Within r2SCAN+rVV10, In₂(CN₂)₃ in C2/m, no. 12 is found to have a computed band gap of 2.77 eV.